r2SCAN+U run on tetragonal Cr₂GeO₅ in I4₁/amd finished: crystallographic density Dx = 4.61 g/cm3, ΔE vs. competing phases = 38 meV atom⁻¹
r2SCAN+rVV10 run on monoclinic IrYLaO₅ in P2₁ finished: volume per atom = 12.3 A^3/atom
r2SCAN run on triclinic In₂Hf₂Se₁₂P₂ in P1̄ finished: computed electronic band gap = 1.15 eV
r2SCAN+rVV10 run on Mn2Zn3Sb4 in Cm finished: volume per atom = 22.9 A^3/atom
HSE06 run on trigonal AlBe₂CN in P3m1 finished: computed minimum vertical gap between the valence and conduction bands = 4.47 eV
r2SCAN run on (001)-oriented orthorhombic Bi₃Pd₅Ba surface in Cmcm finished: surface formation energy = 0.79 J m⁻²
r2SCAN run on hexagonal BaYO₄B in P6̄ finished: magnetic moment per atom = 0.00 μ_B/atom
r2SCAN run on (100)-oriented monoclinic zirconia surface in C2/m finished: ionization energy = 7.64 eV
r2SCAN run on tetragonal NiFeLa₂Si₂ in P4/nmm finished: volume per atom = 20.4 A^3/atom
r2SCAN+rVV10 run on orthorhombic Ru₂P₂Se in Pnma finished: largest site-resolved magnetic moment = 0.37 Bohr magnetons, volume magnetization μ0M = 0.00 T, Fermi-level spin polarization magnitude = 0.00 %, energy gain of the FM state over the most stable alternative spin configuration = -7 meV per magnetic atom
r2SCAN+rVV10 run on monoclinic RuTiTeO₇ in P2₁ finished: formation energy from the elements = -1.77 eV atom⁻¹
r2SCAN+DMFT at 600 K with a fixed double counting run on triclinic Ir₂Mn₄H₁₁ in P1, double counting: fixed, bands: r2scan, kelvin: 600 finished: magnetic-ion share of the DMFT DOS at the gap edge where that share is smaller (0 if gapless or if a wide band sets the gap) = 0.00 %, mean long-time local moment on manganese in dynamical mean-field theory = 4.05 Bohr magnetons
HSE06 with spin-orbit coupling run on hexagonal antiperovskite BiBa₃N finished: HSE06 direct–fundamental gap difference including SOC = 0.00 eV, HSE06 band gap reduction due to spin-orbit coupling = 0.42 eV
ab initio molecular dynamics (r2SCAN, at a learned potential's melting point) run on hexagonal NbLaGe₃ in P6₃/mmc, temperature: melting, phases: both finished: volume of the solid at the calculated melting point from ab initio molecular dynamics = 22.04 A^3/atom
r2SCAN run on orthorhombic Zn₄Te₃Se in Pmn2₁ finished: rigidity modulus = 26 GPa, Young's modulus of elasticity = 67 GPa
HSE06 run on Mn(SCN)2 in C2/m finished: computed minimum vertical gap between the valence and conduction bands = 3.91 eV
PET-OMat, harmonic, on a structure that the potential relaxed and DFT didn't run on NdHfAl2 in R-3m finished: lowest Γ-point optical phonon frequency from a machine-learned potential (negative if imaginary) = 26 cm^-1, highest Γ-point phonon frequency without LO-TO splitting (machine-learning potential) = 413 cm^-1, lowest phonon frequency at cell-doubling wavevectors from a machine-learning potential (negative if imaginary) = 10 cm^-1, most negative phonon frequency (MLIP, 0 if no imaginary modes) = 0 cm^-1, highest phonon frequency from a machine-learned interatomic potential = 413 cm^-1, average phonon frequency from a machine-learning interatomic potential = 163 cm^-1
r2SCAN run on (311)-oriented orthorhombic PtZr₄Si₄ surface in Amm2 finished: surface formation energy = 1.95 J m⁻²
r2SCAN run on monoclinic IrCo₆ in C2/m finished: volume per atom = 11.5 A^3/atom
r2SCAN run on tetragonal Mn₂MgCSb in P4/mmm finished: crystallographic density Dx = 5.76 g/cm3, ΔE vs. competing phases = 150 meV atom⁻¹, energy of cohesion = 3.75 eV atom⁻¹, D(EF) = 0.31 per eV per atom
r2SCAN run on monoclinic Ga₃MoZr in Cc, nonmagnetic calculation finished: formation energy from the elements = -0.33 eV atom⁻¹
r2SCAN+D4 run on (0001)-oriented hexagonal Hf₂SeBr₂ surface in P6₃/mmc finished: surface formation energy = 0.11 J m⁻²
r2SCAN+U run on tetragonal Cu₄O₃ in I4₁/amd finished: formation energy from the elements = -0.71 eV atom⁻¹
r2SCAN run on monoclinic Ag₂OF in P2₁/c finished: volume per atom = 14.0 A^3/atom